Computed values

Within r2SCAN with HSE06 band edges, O vacancy in LiZn(CO3)(OH) (Pmn21) (site 2a at 0 0.53 0.94) (remark: further charges may be stable) is found to have a transition level (2+/0) above Ev of 1.81 eV and a transition level (2+/0) below Ec of 4.11 eV.